DFT results

Compound & System & Functional & Remark & Result \\
\hline
pristine (10$\bar{1}$0) surface of wurtzite ZnO & ordered monolayer of the alcohol C4H10O (R-OH → RO* + H*, R = butyl, H* on a surface anion) & optB88-vdW on rev-vdW-DF2 geometries & this kind of calculation missed its lab check; at one density or more, protons moved, so the layer isn't quite the equation's product & most stable coverage by energy per molecule (among 2.98, 3.98 and 4.47) 3.98 molecules/nm² \\
clean ZrN(100) surface & ordered monolayer of the carboxylic acid C5H10O2 (R-COOH → RCOO* + ½ H2, R = butyl) & rev-vdW-DF2 & this kind of calculation missed its lab check & most stable coverage by energy per molecule (among 3.18, 3.82 and 4.77) 3.18 molecules/nm² \\
clean (101) facet of anatase-phase TiO$_{2}$ & ordered monolayer of the carboxylic acid C12H24O3 (R-COOH → RCOO* + H*, R = 11-hydroxyundecyl, H* on a surface anion) & BEEF-vdW on rev-vdW-DF2 geometries & this kind of calculation missed its lab check & most stable coverage by energy per molecule (among 2.58, 3.45 and 5.17) 3.45 molecules/nm² \\
bare NiAl(110) & ordered monolayer of the alkyne C10H18 (R-C≡CH → RCC* + ½ H2, R = octyl) & rev-vdW-DF2 & this kind of calculation missed its lab check & surface coverage giving the lowest energy per molecule, out of 3.46 and 4.33 4.33 molecules/nm² \\